{"formula": "EuZn2Si2", "sg": "I4/mmm", "xc": "r2SCAN", "Eu 5d PDOS at EF (states/eV/Eu atom)": 0.20, "Eu 4f PDOS at EF (states/eV/Eu atom)": 0.23, "Zn 3d PDOS at EF (states/eV/Zn atom)": 0.009, "Si 3p PDOS at EF (states/eV/Si atom)": 0.17}
{"formula": "Sr2Au4Ge3Sb", "sg": "P-4m2", "xc": "r2SCAN", "Sr 4d PDOS at EF (states/eV/Sr atom)": 0.28, "Au 5d PDOS at EF (states/eV/Au atom)": 0.12, "Ge 4s PDOS at EF (states/eV/Ge atom)": 0.056, "Ge 4p PDOS at EF (states/eV/Ge atom)": 0.52, "Sb 5s PDOS at EF (states/eV/Sb atom)": 0.096, "Sb 5p PDOS at EF (states/eV/Sb atom)": 0.34}
{"formula": "Ca6MgIn3", "sg": "P21/m", "xc": "r2SCAN", "Ca 3d PDOS at EF (states/eV/Ca atom)": 0.36, "In 5s PDOS at EF (states/eV/In atom)": 0.026, "In 5p PDOS at EF (states/eV/In atom)": 0.31}
{"formula": "Sc2Co2Zn15", "sg": "R-3m", "xc": "r2SCAN", "Sc 3d PDOS at EF (states/eV/Sc atom)": 0.86, "Co 3d PDOS at EF (states/eV/Co atom)": 0.73, "Zn 3d PDOS at EF (states/eV/Zn atom)": 0.007}
{"formula": "Rh4Sn3As", "sg": "Pm", "xc": "r2SCAN", "Rh 4d PDOS at EF (states/eV/Rh atom)": 0.48, "Sn 5s PDOS at EF (states/eV/Sn atom)": 0.053, "Sn 5p PDOS at EF (states/eV/Sn atom)": 0.37, "As 4s PDOS at EF (states/eV/As atom)": 0.048, "As 4p PDOS at EF (states/eV/As atom)": 0.40}
{"formula": "Hf2VSi2", "sg": "P4/mbm", "xc": "r2SCAN", "Hf 5d PDOS at EF (states/eV/Hf atom)": 0.47, "V 3d PDOS at EF (states/eV/V atom)": 0.99, "Si 3p PDOS at EF (states/eV/Si atom)": 0.061}
{"formula": "Ni7InGe2", "sg": "I4/mmm", "xc": "r2SCAN", "Ni 3d PDOS at EF (states/eV/Ni atom)": 0.40, "In 5s PDOS at EF (states/eV/In atom)": 0.047, "In 5p PDOS at EF (states/eV/In atom)": 0.22, "Ge 4s PDOS at EF (states/eV/Ge atom)": 0.043, "Ge 4p PDOS at EF (states/eV/Ge atom)": 0.26}
{"formula": "La2CuZn3Ga4", "sg": "P-4m2", "xc": "r2SCAN", "La 5d PDOS at EF (states/eV/La atom)": 0.63, "La 4f PDOS at EF (states/eV/La atom)": 0.084, "Cu 3d PDOS at EF (states/eV/Cu atom)": 0.12, "Zn 3d PDOS at EF (states/eV/Zn atom)": 0.015, "Ga 4s PDOS at EF (states/eV/Ga atom)": 0.038, "Ga 4p PDOS at EF (states/eV/Ga atom)": 0.34}
{"formula": "VOTe", "sg": "Pmmn", "xc": "r2SCAN+rVV10", "V 3d PDOS at EF (states/eV/V atom)": 0.44, "O 2p PDOS at EF (states/eV/O atom)": 0.039, "Te 5s PDOS at EF (states/eV/Te atom)": 0.018, "Te 5p PDOS at EF (states/eV/Te atom)": 0.41}
{"formula": "CaCuZnSn2", "sg": "I-4m2", "xc": "r2SCAN", "Ca 3d PDOS at EF (states/eV/Ca atom)": 0.18, "Cu 3d PDOS at EF (states/eV/Cu atom)": 0.076, "Zn 3d PDOS at EF (states/eV/Zn atom)": 0.008, "Sn 5s PDOS at EF (states/eV/Sn atom)": 0.021, "Sn 5p PDOS at EF (states/eV/Sn atom)": 0.28}
{"formula": "Co4Ni15Ga", "sg": "P4/mmm", "xc": "r2SCAN", "Co 3d PDOS at EF (states/eV/Co atom)": 1.30, "Ni 3d PDOS at EF (states/eV/Ni atom)": 0.77, "Ga 4s PDOS at EF (states/eV/Ga atom)": 0.058, "Ga 4p PDOS at EF (states/eV/Ga atom)": 0.19}
{"formula": "Co3Pt5", "sg": "P4/mmm", "xc": "r2SCAN", "Co 3d PDOS at EF (states/eV/Co atom)": 0.97, "Pt 5d PDOS at EF (states/eV/Pt atom)": 0.37}